Formula	Space group	System	Theory	Remark	Result
γ′-Fe4N	Pm-3m	no spin	DFT (PBEsol)	-	electronic density of states near the Fermi level (within about 0.4 eV) 2.106 states/eV per atom
Al8 C3 Si3	C2/m, No. 12	-	DFT (PBEsol)	-	electronic density of states near the Fermi level (within about 0.4 eV) 0.243 states/eV per atom
Mg14 Sb1 Sn1	Amm2, No. 38	-	LAK	-	electronic density of states near the Fermi level (within about 0.4 eV) 0.379 states/eV per atom
W2TiVO8	Pmmm	-	r2SCAN meta-GGA	doubtful	electronic density of states near the Fermi level (within about 0.4 eV) 0.574 states/eV per atom
ZrSn3Te8	R-3m	-	r2SCAN meta-GGA	-	electronic density of states near the Fermi level (within about 0.4 eV) 0.531 states/eV per atom
Na1 O5 P1 V1	C2/c, No. 15	AFM stacking of FM (001) layers	DFT (PBEsol)	-	electronic density of states near the Fermi level (within about 0.4 eV) 0.331 states/eV per atom; largest atomic spin magnetic moment 0.772 Bohr magnetons; energy relative to the ferromagnetically initialized configuration 88.96 meV per V atom
W3MoS4Te4	Pm	-	r2SCAN meta-GGA	-	electronic density of states near the Fermi level (within about 0.4 eV) 0.245 states/eV per atom
Co3 S4	Fd-3m, No. 227	(110) in-plane biaxial strain of -0.75%	DFT (PBEsol)	-	electronic density of states near the Fermi level (within about 0.4 eV) 0.660 states/eV per atom
Hf5Ge3	P63/mcm	-0.5% biaxial strain in the (10-10) plane	DFT (PBE)	-	electronic density of states near the Fermi level (within about 0.4 eV) 0.510 states/eV per atom; energy relative to the unstrained structure 0.866 meV/atom; average in-plane stress (σ_xx + σ_yy)/2 (tensile > 0) -1.308 GPa
Ag1 Cr2 Te4	Fd-3m, No. 227	(001) in-plane biaxial strain of +1%	SCAN	-	electronic density of states near the Fermi level (within about 0.4 eV) 0.270 states/eV per atom; degree of spin polarisation around E_F 22.82 %; largest atomic spin magnetic moment 3.213 Bohr magnetons
Pt2 Si3 V1	Pmc21, No. 26	(001) in-plane biaxial strain of +1.2%	DFT (PBEsol)	-	electronic density of states near the Fermi level (within about 0.4 eV) 0.368 states/eV per atom; energy relative to the unstrained structure 4.353 meV/atom; average in-plane stress (σ_xx + σ_yy)/2 (tensile > 0) 4.141 GPa
C4 Ge3 Pb1 Si6	R3m, No. 160	in the SnSi6C4Ge3 lattice	DFT (PBE)	-	electronic density of states near the Fermi level (within about 0.4 eV) 0.250 states/eV per atom
C3 Hf2 Ti1	P2/m, No. 10	-	DFT (PBE)	-	electronic density of states near the Fermi level (within about 0.4 eV) 0.147 states/eV per atom
Au3 Cu4 Pd1 Sn4	Amm2, No. 38	-	DFT (PBEsol)	-	electronic density of states near the Fermi level (within about 0.4 eV) 0.301 states/eV per atom
Pt2 S1 Se7 Ta2	Pm, No. 6	(001) in-plane biaxial strain of +0.75%	optB88-vdW	-	electronic density of states near the Fermi level (within about 0.4 eV) 0.360 states/eV per atom
ordered Sn0.75Ge0.25Te2	P2/m, No. 10	-	DFT-LDA	-	electronic density of states near the Fermi level (within about 0.4 eV) 0.569 states/eV per atom
Ge1 Ni1 Pt1	Pmn21, No. 31	-	DFT (PBE)	-	electronic density of states near the Fermi level (within about 0.4 eV) 0.255 states/eV per atom
Al1 Co1 Ni1	P3m1, No. 156	in the NiIrCo lattice	DFT (PBEsol)	-	electronic density of states near the Fermi level (within about 0.4 eV) 1.113 states/eV per atom; largest atomic spin magnetic moment 1.241 Bohr magnetons
ZrWAlC	P3m1	P3m1 order with 33% unlike pairs	rSCAN	-	electronic density of states near the Fermi level (within about 0.4 eV) 0.443 states/eV per atom
Ba3 Hf1 O9 Pb2	P4/mmm, No. 123	-	LAK	-	electronic density of states near the Fermi level (within about 0.4 eV) 0.049 states/eV per atom
Hf2 Mo1 Nb1 O8	Amm2, No. 38	-	revTPSS	-	electronic density of states near the Fermi level (within about 0.4 eV) 0.193 states/eV per atom; degree of spin polarisation around E_F -97.42 %; largest atomic spin magnetic moment 1.587 Bohr magnetons
PtNi7Ge2Si6	Pm	+1.2% biaxial strain in the (010) plane	DFT (PBEsol)	-	electronic density of states near the Fermi level (within about 0.4 eV) 0.300 states/eV per atom; energy relative to the unstrained structure 2.161 meV/atom; average in-plane stress (σ_xx + σ_yy)/2 (tensile > 0) 2.372 GPa
inverse trirutile Fe2TeO6	-	spin-restricted	r²SCAN+rVV10	-	electronic density of states near the Fermi level (within about 0.4 eV) 0.588 states/eV per atom
Se1 Sn1 Te1	Cm, No. 8	-	DFT (PBEsol)	-	electronic density of states near the Fermi level (within about 0.4 eV) 0.416 states/eV per atom